Within DFT (PBEsol), W on Ru(0001)-supported pseudomorphic bilayer Rh (one adatom) (remark: the same calculation in r2SCAN+rVV10 missed its lab check on metal adatoms; the added element's arrangement is assumed) is found to have a ΔE_ads from the free atom (negative = exothermic) of -7.744 eV.
a sodium adatom on nickel (111) was studied in r2SCAN+rVV10 (remark: this method missed its lab check on metal adatoms), where its ΔE_ads from the free atom (negative = exothermic) equals -2.380 eV.
Within RPBE, a lone W adatom on 3% biaxially compressed Ta(110) (remark: the same calculation in r2SCAN+rVV10 missed its lab check on metal adatoms) is found to have a ΔE_ads from the free atom (negative = exothermic) of -6.059 eV.
Within HSE06+D3(BJ)//r2SCAN+rVV10, a single Ni adatom on monolayer h-BN under 3% of biaxial tension (remark: the same calculation in r2SCAN+rVV10 missed its lab check on metal adatoms) is found to have a ΔE_ads from the free atom (negative = exothermic) of -0.336 eV.
a lone Ti adatom on 3% biaxially compressed Cu(111) was studied in DFT (PBEsol) (remark: the same calculation in r2SCAN+rVV10 missed its lab check on metal adatoms), where its ΔE_ads from the free atom (negative = exothermic) equals -3.841 eV.
a single Co atom adsorbed on the Pt(111) surface at 1/4 ML C coverage was studied in RPBE (remark: the same calculation in r2SCAN+rVV10 missed its lab check on metal adatoms; the added element's arrangement is assumed), where its ΔE_ads from the free atom (negative = exothermic) equals -3.356 eV.
Within DFT (PBEsol), an isolated Co adatom on Al(111) whose top layer contains Pd at a fraction of 1/4 (remark: the same calculation in r2SCAN+rVV10 missed its lab check on metal adatoms; the adatom is metastable, as it's lower once it enters or rearranges the surface; functionals disagree on its spin; the added element's arrangement is assumed) is found to have a ΔE_ads from the free atom (negative = exothermic) of -4.234 eV.
Within DFT (PBEsol), an isolated Ge adatom on the bare GaN(10-10) surface (remark: not checked against measurements; the adatom is metastable, as it's lower once it enters or rearranges the surface) is found to have a ΔE_ads from the free atom (negative = exothermic) of -3.136 eV.
Within r2SCAN+rVV10, an isolated Co adatom on monolayer WS₂ under 1.5% biaxial tensile strain (remark: this method missed its lab check on metal adatoms) is found to have a ΔE_ads from the free atom (negative = exothermic) of -2.200 eV.
Within RPBE, Co on Rh(111)-supported pseudomorphic bilayer Cu (one adatom) (remark: the same calculation in r2SCAN+rVV10 missed its lab check on metal adatoms; the program warned about an electronic state; the added element's arrangement is assumed) is found to have a ΔE_ads from the free atom (negative = exothermic) of -2.384 eV.
a single Ge adatom on monolayer 1T-HfS2 was studied in HSE06+D3(BJ)//r2SCAN+rVV10 (remark: not checked against measurements; the program warned about an electronic state; may depend on the cell and k-mesh), where its ΔE_ads from the free atom (negative = exothermic) equals -1.911 eV.
a single Ga adatom on W(100) was studied in DFT (PBEsol) (remark: the same calculation in r2SCAN+rVV10 missed its lab check on metal adatoms), where its ΔE_ads from the free atom (negative = exothermic) equals -4.770 eV.